DFT results

* GaBP2 in P3m1, +1% [1-100] uniaxial strain: r2SCAN meta-GGA cell length a 3.531 Å, lattice constant c 5.915 Å, crystallographic density D_x 3.727 g cm⁻³, mean nearest-neighbour distance 2.083 Å, shortest B–neighbor distance in the first coordination shell 1.980 Å, distance from boron to the furthest atom in its first coordination sphere 2.139 Å
* TiTa2Nb3 in P4/mmm, +3% uniaxial strain along [110]: r2SCAN meta-GGA cell length a 3.324 Å, lattice constant c 9.763 Å, crystallographic density D_x 10.61 g cm⁻³, mean nearest-neighbour distance 2.805 Å, shortest Nb–neighbor distance in the first coordination shell 2.795 Å, distance from niobium to the furthest atom in its first coordination sphere 2.918 Å